Simulation summary

- TiSi2 (P3_212, trigonal), niobium-for-titanium substitution, 1/9 substitution: GGA-PBEsol substitution energy E_sub -0.10 eV
- GaZn3Ca (I4mm, tetragonal), lead-for-gallium substitution, 1/5 substitution: MS0 (remark: doubtful: it includes the strain energy of another functional's geometry) substitution energy E_sub 0.45 eV
- SnTaS3Se (P3m1, trigonal), nitrogen-for-sulfur substitution (site 2 of 3), 1/12 substitution: HSE06+D3(BJ) (remark: doubtful) substitution energy E_sub 2.54 eV
- WSi4C5 (P3m1, trigonal), boron-for-silicon substitution (site 2 of 4), 1/16 substitution: GGA-PBEsol substitution energy E_sub 1.82 eV
- Al2Ge2O7 (P21/m), In substituting for Ge (site 1 of 2), 1 in 8: HSE substitution energy E_sub 3.00 eV
- Sn6GeSi5 (Pm, monoclinic), antimony-for-silicon substitution (site 3 of 5), 1/10 substitution: optB88-vdW (remark: doubtful: it includes the strain energy of another functional's geometry) substitution energy E_sub 0.24 eV
- Ag2CdGeS4 (Pmn21), Pb substituting for Ge, 1 in 4: HSE substitution energy E_sub 1.23 eV
- Al2Pd (Fm-3m, cubic), cobalt-for-palladium substitution, 1/8 substitution: WC (remark: doubtful: it includes the strain energy of another functional's geometry) substitution energy E_sub 0.91 eV
- SrCaNb2O6 (I-42m), Mg substituting for Ca, 1 in 4: SG4 (remark: doubtful: it includes the strain energy of another functional's geometry) substitution energy E_sub 2.29 eV
- NbLa3O7 (Cmcm, orthorhombic), iridium-for-niobium substitution, 1/4 substitution: GGA-PBEsol substitution energy E_sub 7.59 eV
- Zn4Cd3MgO8 (Pm, monoclinic), gallium-for-cadmium substitution (site 3 of 3), 1/6 substitution: GGA-PBEsol substitution energy E_sub -1.89 eV
- LiLa2FeO6 (R-3), Ti substituting for Fe, 1 in 4: r²SCAN+rVV10 (remark: not the ground state) substitution energy E_sub -3.83 eV
- half-Heusler PtTiGe (F-43m, cubic), lead-for-germanium substitution, 1/8 substitution: optB86b-vdW (remark: doubtful: it includes the strain energy of another functional's geometry) substitution energy E_sub 1.45 eV
- Sn2PtLa (P2_1/m, monoclinic), aluminum-for-tin substitution (site 1 of 3), 1/16 substitution: PET-OMat-S (machine-learned potential) substitution energy E_sub -0.25 eV
- CoTa2Si2 (C2/m, monoclinic), platinum-for-cobalt substitution, 1/6 substitution: PET-OMat-S (machine-learned potential) substitution energy E_sub 0.40 eV
- paramelaconite (Cu4O3), carbon-for-oxygen substitution (site 1 of 2), 1/12 substitution: SevenNet-0 (machine-learned potential) substitution energy E_sub 3.67 eV
- AuLa2LiO2Te2 (P-4m2, tetragonal), fluorine-for-oxygen substitution (site 2 of 2), 1/8 substitution: N12 substitution energy E_sub 0.41 eV
- Ru2B3 (P6_3/mmc, hexagonal), niobium-for-ruthenium substitution, 1/16 substitution: r²SCAN substitution energy E_sub 0.46 eV
- La2Ni3CuAs4 (P-4m2), Pt substituting for Cu, 1 in 4: GGA-PBEsol substitution energy E_sub -0.47 eV
- Bi2O2Te (I4/mmm, tetragonal), sulfur-for-tellurium substitution, 1/5 substitution: r²SCAN (remark: doubtful: it includes the strain energy of another functional's geometry) substitution energy E_sub -0.29 eV
- Sr3MgN (Pm-3m), O substituting for N, 1 in 8: HSE (remark: doubtful) substitution energy E_sub -4.21 eV
- Ga2SSeTe (Cc), Br substituting for Se, 1 in 6: WC (remark: doubtful: it includes the strain energy of another functional's geometry) substitution energy E_sub 0.78 eV
- Ti2STe3 (Pm, monoclinic), antimony-for-tellurium substitution (site 2 of 3), 1/12 substitution: rVV10 substitution energy E_sub 1.02 eV
- AgZr3 (Pm-3n, cubic), cadmium-for-silver substitution, 1/8 substitution: vdW-DF2 (remark: doubtful: it includes the strain energy of another functional's geometry) substitution energy E_sub -0.10 eV